At the Boltzmann equation in r2SCAN+U, with Ge's mass set to 28.1 level, Ge1 Ni2 O4 (#227) (temperature: 300, mass of: Ge, mass: 28.1) (remark: without scattering by spins) shows a lattice thermal conductivity along the b axis at room temperature (BTE, r2SCAN+U) with the atomic mass of one element modified of 33.81 W/mK and a phonon thermal conductivity in the c direction at room temperature from the BTE with r2SCAN+U force constants and an artificial mass for one element of 33.81 W/mK. At the Boltzmann equation in r2SCAN+U, with Mg's mass set to 300 level, MgMo2O4 (Fd-3m) (temperature: 300, grain: 50, mass of: Mg, mass: 300.0) (remark: without scattering by spins) shows a lattice thermal conductivity along the b axis at room temperature (BTE, r2SCAN+U) with the atomic mass of one element modified of 16.72 W/mK, a phonon thermal conductivity in the c direction at room temperature from the BTE with r2SCAN+U force constants and an artificial mass for one element of 16.72 W/mK and a r2SCAN+U mean phonon thermal conductivity κph from the Boltzmann transport equation for 50 nm grains at room temperature with the mass of one atomic species altered of 6.12 W/mK. At the Boltzmann equation in r2SCAN+U, with W's mass set to 58.7 level, double perovskite Ba2NiWO6 (temperature: 300, mass of: W, mass: 58.7) (remark: without scattering by spins) shows a lattice thermal conductivity along the b axis at room temperature (BTE, r2SCAN+U) with the atomic mass of one element modified of 5.91 W/mK and a phonon thermal conductivity in the c direction at room temperature from the BTE with r2SCAN+U force constants and an artificial mass for one element of 5.91 W/mK. At the Boltzmann equation in r2SCAN+U, with V's mass set to 24.3 level, the vanadium oxide VO (#59) (temperature: 300, grain: 20, mass of: V, mass: 24.3) (remark: without scattering by spins) shows a lattice thermal conductivity along the b axis at room temperature (BTE, r2SCAN+U) with the atomic mass of one element modified of 103.80 W/mK, a phonon thermal conductivity in the c direction at room temperature from the BTE with r2SCAN+U force constants and an artificial mass for one element of 92.72 W/mK and a r2SCAN+U mean phonon thermal conductivity κph from the Boltzmann transport equation for 20 nm grains at room temperature with the mass of one atomic species altered of 30.46 W/mK. At the Boltzmann equation in r2SCAN+U, with Sn's mass set to 47.9 level, the manganese tin oxide Mn2SnO4 (#95) (temperature: 300, mass of: Sn, mass: 47.9) (remark: without scattering by spins) shows a lattice thermal conductivity along the b axis at room temperature (BTE, r2SCAN+U) with the atomic mass of one element modified of 9.60 W/mK and a phonon thermal conductivity in the c direction at room temperature from the BTE with r2SCAN+U force constants and an artificial mass for one element of 10.52 W/mK. At the Boltzmann equation in r2SCAN+U, with Ni's mass set to 300 level, the nickel manganese oxide Ni2Mn3O8 (#12) (temperature: 300, mass of: Ni, mass: 300.0) (remark: without scattering by spins) shows a lattice thermal conductivity along the b axis at room temperature (BTE, r2SCAN+U) with the atomic mass of one element modified of 19.28 W/mK and a phonon thermal conductivity in the c direction at room temperature from the BTE with r2SCAN+U force constants and an artificial mass for one element of 22.17 W/mK. According to Boltzmann equation in r2SCAN+U, with Cu's mass set to 300, the copper manganese oxide Cu11Mn13O32 (#146) (temperature: 300, grain: 50, mass of: Cu, mass: 300.0) (remark: without scattering by spins) has a lattice thermal conductivity along the b axis at room temperature (BTE, r2SCAN+U) with the atomic mass of one element modified of 1.69 W/mK, a phonon thermal conductivity in the c direction at room temperature from the BTE with r2SCAN+U force constants and an artificial mass for one element of 1.87 W/mK and a r2SCAN+U mean phonon thermal conductivity κph from the Boltzmann transport equation for 50 nm grains at room temperature with the mass of one atomic species altered of 1.13 W/mK. At the Boltzmann equation in r2SCAN+U, with As's mass set to 28.1 level, As2 Cu5 O10 (#2) (temperature: 300, mass of: As, mass: 28.1) (remark: without scattering by spins) shows a lattice thermal conductivity along the b axis at room temperature (BTE, r2SCAN+U) with the atomic mass of one element modified of 2.59 W/mK and a phonon thermal conductivity in the c direction at room temperature from the BTE with r2SCAN+U force constants and an artificial mass for one element of 2.62 W/mK. According to Boltzmann equation in r2SCAN+U, with Ta's mass set to 92.9, the barium chromium tantalum oxide Ba2CrTaO6 (#194) (temperature: 300, mass of: Ta, mass: 92.9) (remark: without scattering by spins) has a lattice thermal conductivity along the b axis at room temperature (BTE, r2SCAN+U) with the atomic mass of one element modified of 5.92 W/mK and a phonon thermal conductivity in the c direction at room temperature from the BTE with r2SCAN+U force constants and an artificial mass for one element of 5.56 W/mK. According to Boltzmann equation in r2SCAN+U, with Er's mass set to 45, Cr1 Er1 O6 Te1 (#163) (temperature: 300, mass of: Er, mass: 45.0) (remark: without scattering by spins) has a lattice thermal conductivity along the b axis at room temperature (BTE, r2SCAN+U) with the atomic mass of one element modified of 16.07 W/mK and a phonon thermal conductivity in the c direction at room temperature from the BTE with r2SCAN+U force constants and an artificial mass for one element of 10.34 W/mK. At the Boltzmann equation in r2SCAN+U, with Eu's mass set to 87.6 level, the europium copper oxide EuCu3O4 (#223) (temperature: 300, mass of: Eu, mass: 87.6) (remark: without scattering by electrons or spins; metallic, and in good metals electrons carry most of the heat; the lattice part leaves out scattering by electrons, so may be too high) shows a lattice thermal conductivity along the b axis at room temperature (BTE, r2SCAN+U) with the atomic mass of one element modified of 6.07 W/mK and a phonon thermal conductivity in the c direction at room temperature from the BTE with r2SCAN+U force constants and an artificial mass for one element of 6.07 W/mK. According to Boltzmann equation in r2SCAN+U, with Mg's mass set to 52, the magnesium iron chromium oxide MgFeCrO4 (#91) (temperature: 300, mass of: Mg, mass: 52.0) (remark: without scattering by spins) has a lattice thermal conductivity along the b axis at room temperature (BTE, r2SCAN+U) with the atomic mass of one element modified of 28.26 W/mK and a phonon thermal conductivity in the c direction at room temperature from the BTE with r2SCAN+U force constants and an artificial mass for one element of 30.25 W/mK. According to Boltzmann equation in r2SCAN+U, with Gd's mass set to 55.9, the gadolinium copper oxide GdCuO2 (#166) (temperature: 300, mass of: Gd, mass: 55.9) (remark: without scattering by spins) has a lattice thermal conductivity along the b axis at room temperature (BTE, r2SCAN+U) with the atomic mass of one element modified of 17.41 W/mK and a phonon thermal conductivity in the c direction at room temperature from the BTE with r2SCAN+U force constants and an artificial mass for one element of 22.72 W/mK. At the Boltzmann equation in r2SCAN+U, with Ni's mass set to 6.9 level, inverse spinel NiFe2O4 (#74) (temperature: 300, mass of: Ni, mass: 6.9) (remark: without scattering by spins) shows a lattice thermal conductivity along the b axis at room temperature (BTE, r2SCAN+U) with the atomic mass of one element modified of 29.39 W/mK and a phonon thermal conductivity in the c direction at room temperature from the BTE with r2SCAN+U force constants and an artificial mass for one element of 25.83 W/mK. According to Boltzmann equation in r2SCAN+U, with Cu's mass set to 7, GdCuW2O8 (P-1) (temperature: 300, mass of: Cu, mass: 7.0) (remark: without scattering by spins) has a lattice thermal conductivity along the b axis at room temperature (BTE, r2SCAN+U) with the atomic mass of one element modified of 1.71 W/mK and a phonon thermal conductivity in the c direction at room temperature from the BTE with r2SCAN+U force constants and an artificial mass for one element of 1.54 W/mK. According to Boltzmann equation in r2SCAN+U, with V's mass set to 24.3, the magnesium vanadium oxide Mg2VO3 (#164) (temperature: 300, mass of: V, mass: 24.3) (remark: without scattering by spins) has a lattice thermal conductivity along the b axis at room temperature (BTE, r2SCAN+U) with the atomic mass of one element modified of 41.55 W/mK and a phonon thermal conductivity in the c direction at room temperature from the BTE with r2SCAN+U force constants and an artificial mass for one element of 43.79 W/mK. According to Boltzmann equation in r2SCAN+U, with Cu's mass set to 300, the strontium copper manganese oxide Sr3CuMnO6 (#15) (temperature: 300, mass of: Cu, mass: 300.0) (remark: without scattering by spins) has a lattice thermal conductivity along the b axis at room temperature (BTE, r2SCAN+U) with the atomic mass of one element modified of 3.04 W/mK and a phonon thermal conductivity in the c direction at room temperature from the BTE with r2SCAN+U force constants and an artificial mass for one element of 4.63 W/mK.